Calculated properties

r2SCAN meta-GGA run on wurtzite gallium(III) nitride (space group No. 186), indium substituting for gallium next to interstitial hydrogen, charge +1, atom: N with 1 H at 1.03 Å, 3 Ga at 2.04 to 2.05 Å and 1 In at 2.23 Å, 1.0 Å from the defect finished: QTAIM atomic charge of N in the ground state = -1.60 e, Bader charge difference Δq of N (defective minus pristine crystal) = 0.01 e
r2SCAN on r2SCAN+rVV10 geometries run on (001)-oriented monoclinic HfO2 after surface hydroxylation (7.6 × 10¹⁴ OH/cm² in bridging sites), N atom (bonded to 2 C and Hf; one of 2 alike) of intact adsorbed HfCp(NMe2)3, adsorption density 0.95 nm⁻² (remark: partly dissociated, with a bond stretched by over 18%; at best metastable, as a reacted form is lower) finished: atoms-in-molecules (AIM) charge on N in the ground state = -1.26 e, Bader charge of N with the core hole (hole charge included) = -1.19 e, increase in the adsorbate's Bader electron population with the core hole (an overestimate of the charge transfer) = 0.15, highest minus lowest initial-state N 1s core-level shift (CLS) among like atoms = 0.09 eV
r2SCAN on r2SCAN+rVV10 geometries run on NH2/NH-terminated β-Si3N4(0001) with 6.0 NH2 nm⁻² and 6.0 NH nm⁻², N atom (in Cl3H5HfN3Ti; bonded to 2 H and Hf; donating an H bond to N) of the adsorbed product of the step Hf-N-H* + TiCl4 → Hf-N-TiCl3* + HCl (earlier: HfCl4 binds at N-H and loses Cl as HCl, then NH3 replaces the grafted group's Cl with NH2, releasing HCl (three times)), adsorption density 0.67 nm⁻² (remark: the product may have lower forms) finished: atoms-in-molecules (AIM) charge on N in the ground state = -1.44 e, Bader charge of N with the core hole (hole charge included) = -1.29 e, increase in the adsorbate's Bader electron population with the core hole (an overestimate of the charge transfer) = 0.20